DFT results

## [Hf(C6H5O7)(OH)(H2O)3] dissolved in water, distorted capped trigonal prismatic, singlet, ligand bound by 1 alcohol O and 2 carboxyl O, protonated at carboxyl O; ligand, in any protonation state: citrate
ωB97M-V/SMD//B3LYP-D4 with no outer waters results
Wiberg bond order from Hf to the ligand's alcohol O: 0.62
lowest Hf–O(carboxyl) Wiberg bond index: 0.42
maximum Hf–O(carboxyl) Wiberg bond index (WBI): 0.56
Hf-OH bond order (Wiberg): 0.81
smallest Wiberg bond order among the Hf–OH2 bonds: 0.36
max. WBI(Hf–OH2): 0.37

## monoclinic hafnium oxide (space group P21/c), vacant oxygen site, charge -1, spin 1/2, on the O site with 4 Hf at a mean 2.20 Å, about C1 symmetry, nucleus: O with 4 Hf at 2.12 to 2.24 Å, 3.91 Å from the atom with the most spin
PBEsol on HSE06 geometries results
¹⁷O A_iso: -2.10 MHz
oxygen-17 anisotropic hyperfine constant b, defined by A∥ = a + 2b: -3.76 MHz
electric quadrupole interaction constant eQV_zz/h of O-17: -1.38 MHz
site spin magnetisation (Voronoi-cell integration): 0.054 electrons

## AlN(0001) with 0.75 ML NH2 + 0.25 ML NH3 on the surface Al atoms, reaction Mo(PhEt)2 → Mo(PhEt)* + PhEt (Mo(PhEt)2 = bis(ethylbenzene)molybdenum), lateral cell area: 1.00 nm²
r2SCAN+rVV10 results
remark: this method missed its lab check on barriers; a lower path may exist; a structure isn't fully relaxed; from a constrained structure, not a true saddle; the polar slab has an unscreened field
transition-state level, with the zero of energy at the separated reactants: 0.52 eV

## vacancy-compensated Gd-doped Pca2₁ HfO2, Gd on 6.25% of cation sites and vacancies on 1.56% of O sites, (111) layer biaxially strained by +1%, one Hf30Gd2O63 quasirandom cell, no configurational averaging
DFT (LDA) results
remark: not checked against measurements
mean static k value at fixed strain: 22.5
through-thickness static dielectric constant at fixed strain: 21.7
ε∞ (mean): 5.10
static dielectric tensor component ε11 at fixed strain, with 1 along the long axis a: 19.7
static relative permittivity εr along the b axis at constant strain: 24.3
static dielectric constant along the polar c axis at fixed strain: 23.5

## gas-phase reaction CH2CHCHO → CH2CH + HCO
optB88-vdW//PBE0-D3(BJ) results
remark: not checked against measurements
molar reaction enthalpy at 298 K: 390.1 kJ/mol

## the gas-phase reaction SbH2(OH) → SbH + H2O
ωB97M-V//PBE0-D3(BJ) results
remark: not checked against measurements; the products need a change of spin
Δ‡H at 298 K (one step): 205.2 kJ/mol
single-step barrier height in Gibbs free energy at 298 K and 1 bar: 204 kJ/mol
single-step barrier height in Gibbs free energy at 500 K and 1 bar: 203 kJ/mol
single-step barrier height in Gibbs free energy at 700 K and 1 bar: 203 kJ/mol

## gas-phase reaction ReI6 → ReI5 + I
a collision-limit estimate on ωB97M(2)//PBE0-D3(BJ) results
remark: not checked against measurements; the functionals disagree widely; a species has a lower, rearranged form; at the collision or kT/h limit
log10 k∞ (s⁻¹), upper bound, 200 °C: 13.0
log10 k∞ (s⁻¹), upper bound, 300 °C: 13.1
log10 k∞ (s⁻¹), upper bound, 400 °C: 13.1

## amorphous Al2O3 with 7.2 F per nm², surface Al atom (bonded to 3 O and F, and to Cl of the adsorbate; 3.0 Å below the adsorbate-free surface's top heavy atom) beside intact adsorbed TiCl4, coverage 0.90 per nm²
HSE06 ΔSCF on r2SCAN+rVV10 geometries results
remark: its lab check passed, but had no case like this; one small patch, and a learned potential made the glass; the surface is metastable, as it has a lower form; partly dissociated, with a bond stretched by over 18%; its calibration, in a metal, may not carry over; a bond of the surface opens
Al 2p3/2 core-level binding energy (CLBE, from the surface's pre-adsorption vacuum level, aligned to one measured peak): 81.17 eV

## the reaction CH2N* → HCN* + H* on Co(0001)
RPBE//rev-vdW-DF2 results
ETS − EIS, with the adsorbed reactant as initial state: 0.93 eV

## substitutional Cl at the Ti site 2.8 Å below the Si/Ti-terminated C54-TiSi2(131) surface, indexed with a < b < c, Cl off-site after relaxation
RPBE on rescaled rev-vdW-DF2 geometries results
remark: the same calculation in rev-vdW-DF2 missed its lab check on pure metals; metastable, as a structure with a displaced host atom lies over 1 eV lower; reference state: a host atom moved far off its site; reference state: metastable, as a structure with a displaced host atom lies lower
ΔE_seg (this site minus the equivalent site at 4.6 Å depth): -0.18 eV

## amorphous InZnO_x (In/Zn = 1/3), Zn atom (neighbours O at 1.91, 1.94, 2.05 and 2.07 Å; nearest metal Zn at 2.86 Å; 2.52 Å from the defect) at interstitial H (charge +1; as a hydroxyl; nearest metals Zn at 2.5 Å, Zn at 2.5 Å, Zn at 2.5 Å, Zn at 2.6 Å and Zn at 2.7 Å)
LAK ΔSCF on r2SCAN geometries results
remark: not checked against measurements; a learned potential made the glass; without the cell's charged background, about 0.2 eV higher per unit of positive charge
Zn 2p BE shift vs. mean Zn BE of the defect-free film: -0.13 eV

## Si dangling bond (backed by three O) with P in place of the Si near the interface of SiO2 on Si0.75Ge0.25(110) strained to Si, 4.3 Å into the a-SiO2 from interface 2
HISS results
remark: one site in one model; not checked against measurements
passivation reaction energy (negative if exothermic) exchanging atoms with black P and Si (Fermi level at mid-gap of Si0.75Ge0.25): 0.87 eV

## amorphous InZnO_x (In/Zn = 1/2), In atom (with a share of the trapped electrons; neighbours O at 2.17, 2.19, 2.28, 2.28 and 2.41 Å; nearest metal Zn at 2.83 Å; 2.04 Å from the defect) at an O vacancy (charge 0; the missing O was bonded to 2 In and 3 Zn; nearest metals Zn at 2.0 Å, In at 2.0 Å, Zn at 2.1 Å, In at 2.2 Å and Zn at 2.5 Å)
HSE06 ΔSCF on r2SCAN geometries results
remark: not checked against measurements; a learned potential made the glass; it may ionize in a larger cell
In 3d BE shift vs. mean In BE of the defect-free film: -0.76 eV

## a-In2O3, In atom (bonded to 5 O; 3.79 Å from the defect) at interstitial H (charge -1; as H on metal; nearest metals In at 1.9 Å, In at 1.9 Å, In at 2.6 Å, In at 2.6 Å and In at 3.8 Å)
DFT (r2SCAN) results
remark: not checked against measurements; a learned potential made the glass; usually not the lowest form at this charge; without the cell's charged background, about 0.2 eV higher per unit of positive charge; with the core hole its sign may differ
initial-state ΔBE(In 1s) vs. the In mean in the defect-free film: 0.14 eV
initial-state In 1s core-level binding energy shift relative to the same atom in the defect-free structure: -0.24 eV

## [Ru(C4H4O6)(H2O)3] dissolved in water, octahedral, singlet, ligand bound by 1 alcohol OH and 2 carboxyl O, protonated at alcohol O and coordinated alcohol O; ligand, in any protonation state: L-tartrate
B3LYP-D4/C-PCM with no outer waters results
O-H bond distance (most positive H): 0.971 Å
zero-point energy: 444.5 kJ/mol
CN of Ru: 6

## gaseous Zr(NMe2)2(OH)⁻, singlet, anion of: bis(dimethylamido)(hydroxo)zirconium
r2SCAN-D4//ωB97X-D3(BJ) results
relative electronic energy of the triplet (singlet = 0): 0.39 eV

## C2H6 adsorbed on W(110)
r2SCAN+rVV10//rev-vdW-DF2 results
remark: the same calculation in rev-vdW-DF2 missed its lab check
binding energy to the surface (negative if bound): -0.32 eV
E_form using CH4 gas and H2 gas as references: 0.49 eV

## Na + Ir system (two neutral atoms in free space), lowest potential curve found, separated-atom asymptote set to zero
scalar-relativistic LDA results
remark: not checked against measurements
interaction energy ΔE_int at 0.25 Å: 8052.4 eV
interaction energy ΔE_int at 0.3 Å: 5131.4 eV
interaction energy ΔE_int at 0.35 Å: 3431.4 eV
interaction energy ΔE_int at 0.4 Å: 2388.9 eV
interaction energy ΔE_int at 0.45 Å: 1708.5 eV
interaction energy ΔE_int at 0.5 Å: 1239.6 eV

## (11-20) 180° domain wall in wurtzite Al0.917Mg0.042Hf0.042N, (11-20) armchair IDB, one 240-site random-alloy cell
PBEsol on r2SCAN+rVV10 geometries results
remark: not checked against measurements
domain wall formation energy per unit area: 268 mJ/m²
average domain wall migration barrier per unit area for a one-step advance of a flat wall: 264 mJ/m²

## appearance of Cl⁺ from gaseous CHFClI under electron impact (co-products: CHFI + 2 e⁻)
r2SCAN-D4//ωB97X-D3(BJ) results
0 K thermochemical threshold energy: 16.31 eV

## β-Si3N4(0001) with mixed OH/NH termination (6.0 and 6.0 groups per nm², respectively), reaction N-H* + Hf(NMe2)4 → N-Hf(NMe2)3* + HNMe2 (Hf(NMe2)4 = tetrakis(dimethylamido)hafnium), 1.50 nm² slab cell, gas phase at 10 Pa
transition-state theory on HSE06-D3(BJ)//r2SCAN+rVV10 results
remark: r2SCAN+rVV10 missed its lab check on sticking probabilities; an upper limit; from a constrained structure, not a true saddle; other bonds change too; the final products' energy is unknown; the product isn't quite the equation's; the slab has a lower form; with estimated vibrations
log10(net TOF / s⁻¹) at 150 °C, without competing reactions: 0.2
log10(net TOF / s⁻¹) at 250 °C, without competing reactions: -0.4
log10(net TOF / s⁻¹) at 350 °C, without competing reactions: -0.8
log10(net TOF / s⁻¹) at 450 °C, without competing reactions: -1.0

## the 180° domain wall on (21-30) in wurtzite CuBr, an IDB* with a kink every 2½ cells, whose step moves those kinks, at +3% biaxial strain across the polar axis
HSE06 on r2SCAN+rVV10 geometries results
remark: not checked against measurements
domain wall formation energy per unit area: 73.3 mJ/m²
domain-wall motion barrier per unit wall area: 14.8 mJ/m²

## amorphous indium gallium zinc oxide with an atomic ratio of In:Ga:Zn = 4:1:1, In atom (bonded to 4 O; 3.06 Å from the defect) at an O vacancy holding one H (charge +1; as H on metal; the missing O was bonded to 3 In and 1 Ga; nearest metals In at 2.1 Å, Ga at 2.2 Å, In at 2.3 Å, In at 2.7 Å and Zn at 3.0 Å)
DFT (r2SCAN) results
remark: not checked against measurements; a learned potential made the glass; without the cell's charged background, about 0.2 eV higher per unit of positive charge; with the core hole its sign may differ
initial-state ΔBE(In 1s) vs. the In mean in the defect-free film: 0.49 eV
initial-state In 1s core-level binding energy shift relative to the same atom in the defect-free structure: 0.04 eV

## monoclinic zirconia, carbon incorporated on the oxygen sublattice, charge +1, spin 1/2, on the O site with 3 Zr at a mean 2.09 Å, about C1 symmetry, nucleus: Zr with 6 O at 2.05 to 2.30 Å and 1 C at 2.50 Å, 2.5 Å from the atom with the most spin
r2SCAN on HSE06 geometries results
remark: this charge is never the stable one; the isotropic part lacks core polarization; in a test radical the isotropic part was over 25% off the all-electron value
Zr-91 spin-dipolar hyperfine constant A_dip (A∥ = A_iso + 2A_dip): -9.19 MHz